Calculated properties

compound & space group & theory & result \\
\hline
In$_{4}$Sr & I4/mmm & DFT (r2SCAN) & bare conduction-electron plasma energy E$_{p}$ 4.23 eV; minimum principal-axis bare plasma energy ħω_p,min 2.58 eV; lowest plasmon energy 10.95 eV; plasmonic quality factor −ε$_{1}$/ε$_{2}$ at 633 nm 0.01; solar-weighted absorptance of an optically thick sample 36 %; luminous transmittance of a 10 nm thick film 14 % \\
TaFr$_{2}$SCl$_{5}$ & I4mm & r²SCAN+rVV10 & m$_{e}$* 2.30 m_e \\
DyPr$_{3}$Tl$_{4}$S$_{8}$ & R$\bar{3}$m & r²SCAN+rVV10 & centre of gravity of the occupied S 3p states with respect to the top of the valence band -2.43 eV \\
CdK$_{2}$GeTe$_{4}$ & I$\bar{4}$2m & r²SCAN+rVV10 & distance between the nearest germanium and tellurium atoms 2.62 Å; distance between the nearest cadmium and tellurium atoms 2.86 Å; distance between the nearest potassium and tellurium atoms 3.55 Å \\